Calculated properties

Formula, Space group, Case, Method, Highest principal lattice thermal conductivity (LTC) at 300 K from an r2SCAN phonon BTE calculation [W/m-K], "Lattice contribution to the thermal conductivity at 300 K (directional average, single isotope per element, r2SCAN + BTE) [W/m-K]", "4-phonon to total scattering rate ratio for heat-carrying modes (phonon BTE, r2SCAN, 300 K) [%]", r2SCAN BTE mean free path Λ50 at 50% thermal conductivity accumulation at 300 K [nm], "κL along a at 300 K (BTE, r2SCAN) [W/m-K]", "κL along b at 300 K (r2SCAN, phonon BTE) [W/m-K]"
Cs2Cd3Te4, Ibam, temperature: 300, r2SCAN+rVV10, 0.58, 0.53, 14.8, 11.9, 0.56, 0.58